First-principles data

optB88-vdW predicts that neutral Nb on the W site (Nb_W) (site 2 of 2) in NbW2MoSe8 in Cm (24 atoms/cell) has a near-Fermi-level density of states (DOS, window half-width ≈ 0.4 eV) of 0.462 states/eV per atom.

r²SCAN predicts that CaScS2 in R-3m has a near-Fermi-level density of states (DOS, window half-width ≈ 0.4 eV) of 0.416 states/eV per atom.

HSE06 predicts that the (010) surface of Cs4RhO4 in C2/m (13.2 Å film) has a computed band gap of 2.21 eV.

r²SCAN predicts that the (100) surface of Mn2Zr2CGe2 in I4/mmm (5.7 Å film) has a near-Fermi-level density of states (DOS, window half-width ≈ 0.2 eV) of 0.741 states/eV per atom, a spin polarization near the Fermi level of -6.59 % and a max. atomic spin moment ms of 3.719 μB.

r²SCAN gives a neutral N-site vacancy (V_N) in Zr6CN2 in P-31m (27 atoms/cell) a near-Fermi-level density of states (DOS, window half-width ≈ 0.4 eV) of 0.774 states/eV per atom.

r²SCAN predicts that a neutral La-site vacancy (V_La) in LaAgZn2 in Fm-3m (32 atoms/cell) has a mean outward relaxation of the nearest neighbours around the defect of -0.651 Å and a maximum change in position of a host atom of 0.651 Å.

HSE06 predicts that ordered PbSnSe0.5Te0.25S1.25 in Pm (remark: doubtful: it includes the strain energy of another functional's geometry) has a formation energy referenced to the R3m phases of Pb2Sn2SeTe3 and Pb2Sn2SeS3 of 10.49 meV atom⁻¹.

r²SCAN gives neutral Ru on the Nb site (Ru_Nb) in TiNbRu6 in P4/mmm (32-atom supercell, referenced to the pure elements) a defect formation enthalpy ΔHf of 1.05 eV.

PBEsol gives Sr2Ca4La in P3m1 an atomic volume of 42.4 Å³/atom.

PBEsol gives a K2MnHgCl6(110) slab in P-1 (10.8-Å-thick slab) (remark: not the ground state) a max. atomic spin moment ms of 4.306 μB.

rVV10 predicts that an isolated sheet of MoReS4 in Pm (1-layer) has a mh* (harmonic average over directions) of 1.112 m0.

HSE06 gives the neutral Ir self-interstitial (Ir_i) in CaTi2Ir3 in P4/mmm (54-atom supercell, referenced to the pure elements) (remark: doubtful: it includes the strain energy of another functional's geometry) a defect formation enthalpy ΔHf of 3.40 eV.

MACE-MPA-0 (machine-learned potential) gives a neutral Hf-site vacancy (V_Hf) (site 4 of 4) in Hf4NbCN4 in R3m (30-atom supercell, referenced to the pure elements) a defect formation enthalpy ΔHf of 1.79 eV.

r²SCAN predicts that ordered In0.8Al0.1Ga0.1P0.6Sb0.4 in C2 has a mh* (harmonic average over directions) of 0.092 m0 and a formation energy referenced to the Imm2 phases of In4AlP3Sb2 and In4GaP3Sb2 of 0.321 meV atom⁻¹.

r²SCAN predicts that KAg3Cl6 in Cmmm has a unit-cell edge length a of 9.211 Å, a unit-cell edge length b of 13.58 Å, a c-axis length of 4.130 Å, a volumetric mass density of 3.698 g/cm^3, a mean nearest-neighbour (NN) spacing of 2.529 Å and a mean separation ⟨d⟩ between chlorine and its 2 closest neighbors of 2.554 Å.

r²SCAN predicts that a neutral Ge-site vacancy (V_Ge) (site 6 of 7) in Ge7Si4C in Cm (36 atoms/cell) has a near-Fermi-level density of states (DOS, window half-width ≈ 0.4 eV) of 0.192 states/eV per atom.